DFT results

We ran r2SCAN+D3(BJ) on monoclinic NbMo3S7Se [Pm] and found that its DOS within ~0.4 eV of EF is 0.273 states/eV per atom. When monoclinic Ge8Si7C [Cm] (pressurized to 2 GPa) is calculated with MS2, the DOS within ~0.4 eV of EF is 0.049 states/eV per atom. We ran LDA+SOC on monoclinic Ge3Si8C [Cm] (uniaxially strained by -3% along [100]) and found that its DOS within ~0.4 eV of EF is 0.089 states/eV per atom. We ran r²SCAN on cubic MnFeGa4O8 [F-43m] (remark: not the ground state; doubtful) and found that its DOS within ~0.4 eV of EF is 0.203 states/eV per atom and its spin polarisation in the vicinity of the Fermi level is -94.75 %. We ran rSCAN on trigonal Sn5Pb7Si4 [P3m1] and found that its DOS within ~0.4 eV of EF is 0.234 states/eV per atom. When tetragonal LaAl7N8 [P4/mmm] (constrained to the InAl7N8 lattice) is calculated with GGA-PBEsol, the DOS within ~0.4 eV of EF is 0.078 states/eV per atom. When orthorhombic Fe9PtPd2 [Cmmm] (+1.8% shear, axes [100] and [010]) is calculated with GGA-PBEsol, the DOS within ~0.4 eV of EF is 1.125 states/eV per atom, the spin polarisation in the vicinity of the Fermi level is -45.41 %, the maximum spin magnetic moment on a single atom is 2.646 μB, the total energy per atom referenced to zero strain is 0.244 meV/atom and the stress in shear is 0.307 GPa. We ran LDA on monoclinic Fe3CoNi8 [P2/m] (uniaxially strained by +1.5% along [001]) and found that its DOS within ~0.4 eV of EF is 0.829 states/eV per atom, its spin polarisation in the vicinity of the Fermi level is -58.51 % and its maximum spin magnetic moment on a single atom is 3.022 μB. We ran rev-vdW-DF2 on cubic TaSe2 [Pa-3] and found that its DOS within ~0.4 eV of EF is 0.958 states/eV per atom. We ran optB86b-vdW on monoclinic ordered PtS0.5Se1.5 [Pm] and found that its DOS within ~0.4 eV of EF is 0.231 states/eV per atom. We ran GGA-PBE on tetragonal ZrMnCu2 [P4mm] and found that its DOS within ~0.4 eV of EF is 0.868 states/eV per atom, its spin polarisation in the vicinity of the Fermi level is -23.95 % and its maximum spin magnetic moment on a single atom is 3.385 μB. When tetragonal CdCoO2 [P-4m2] (uniaxially strained by +0.5% along [110]) is calculated with GGA-PBEsol (remark: doubtful), the DOS within ~0.4 eV of EF is 0.501 states/eV per atom.